DFT results

1. monoclinic Al2ZnTi5 (C2/m), Sn_Al, 1 in 8: DFT-LDA electronic DOS in a window of about ±0.4 eV centered on the Fermi energy 1.023 states/eV per atom
2. Sc3CoZn2 (P4/mmm), neutral Sc-on-Co antisite, 24-atom cell: BEEF-vdW electronic DOS in a window of about ±0.4 eV centered on the Fermi energy 0.909 states/eV per atom, spin polarization near the Fermi level -1.11 %, maximum atom-resolved spin moment 0.730 Bohr magnetons